Computed values

Formula	Symmetry	System	Theory	Remark	Result	experimental value
monoclinic K2LaYO4	P2/m, No. 10	+2.25% shear deformation between [010] and [001]	DFT (r2SCAN)	without LO-TO splitting	highest phonon wavenumber at q = 0 (without LO–TO splitting) 487 1/cm	-
YPd5Si	P4/mmm	-	hybrid DFT (HSE06)	-	average volume per atom 16.3 Å3/atom	-
tetragonal K2ScCl5	P4/mmm, No. 123	-	r2SCAN+D3(BJ)-ATM+SOC	-	average volume per atom 30.4 Å3/atom	-
monoclinic ordered Ga0.25Al0.75As0.75Sb0.25	Cm, No. 8	under biaxial strain of -1.5% in the (100) plane	DD-RSH-CAM	-	theoretical E_g (direct) 1.642 eV	-
NbPd4	I4/m	-	DFT (r2SCAN)	-	cell parameter a 6.295 angstrom; lattice parameter c 3.848 angstrom; mass density 11.29 g cm⁻³; mean distance to the closest neighbouring atom 2.754 angstrom; distance from niobium to the closest atom in its first coordination shell 2.754 angstrom; longest Nb bond length in the first coordination shell 2.825 angstrom	-
orthorhombic GeSiC	Imm2, No. 44	-	hybrid DFT (HSE06)	doubtful	theoretical bandgap energy 0.35 eV	-
monoclinic Ag3Cd2BiO6	C2/m, No. 12	under biaxial strain of -1% in the (010) plane	DFT (PBEsol)	-	lowest optical-branch frequency at the BZ center (negative for an imaginary mode) 31.02 1/cm	-
tetragonal Nb2Pd	I4/mcm, No. 140	under biaxial strain of -0.8% in the (001) plane	MS2	-	density of states within about 0.2 eV of the Fermi energy 1.089 states/eV per atom	-
cooperite (PtS)	-	+1.5% shear deformation between [110] and [001]	PET-MAD-S 1.6 (machine-learned potential)	without LO-TO splitting	highest phonon wavenumber at q = 0 (without LO–TO splitting) 477 1/cm	-
rhombohedral VN2S6	R3, No. 146	under biaxial strain of +2.25% in the (0001) plane, other dimensions fixed	r2SCAN+D3(BJ)	without LO-TO splitting	highest phonon wavenumber at q = 0 (without LO–TO splitting) 741 1/cm	-
orthorhombic TaIr2	Cmcm, No. 63	-	r2SCAN+SOC	-	E_f -0.55 eV atom⁻¹	-
Sr2RuH6	Fm-3m	+3% biaxial strain in the (001) plane, other dimensions held	DFT (r2SCAN)	-	lowest optical-branch frequency at the BZ center (negative for an imaginary mode) 121.6 1/cm; ⟨ε_∞⟩ 3.914; long-wavelength refractive index n_∞ averaged over polarisation directions 1.978; refractive index difference n_e − n_o -0.008	-
zinc-blende CdSe	F-43m, No. 216	uniaxial [110] strain of +2%	PBEsol on HSE06 bands with spin–orbit coupling	-	μ_n (directional avg., T = 300 K) 761.3 cm2/V·s; longitudinal electron mobility (parallel to stress, 300 K) 765.3 cm2/V·s; average electron mobility perpendicular to the stress at 300 K 759.3 cm2/V·s; p-type carrier mobility at 300 K (orientational average) 52.75 cm2/V·s; hole mobility parallel to the applied stress at 300 K 38.14 cm2/V·s; mean transverse hole mobility μ_h (⊥ loading axis, T = 300 K) 60.06 cm2/V·s	unstrained CdSe (zincblende, F-43m): hole mobility 10 cm²/(V s) (intrinsic); unstrained CdSe (β, F-43m): electron mobility 500 cm²/(V s) (single crystal, 300 K, largest measured, nearly pure)
NiCuSn4	P4/mmm	-	DFT (r2SCAN)	-	E_f -0.01 eV atom⁻¹	-
trigonal ZrSn2S2Se4	P-3m1, No. 164	-	rVV10	-	E_f -0.70 eV atom⁻¹	-
Ga4CO4	I-4	+1.5% uniaxial strain along [110], other dimensions held	r2SCAN+D3(BJ)	-	⟨ε_∞⟩ 4.104; long-wavelength refractive index n_∞ averaged over polarisation directions 2.026	-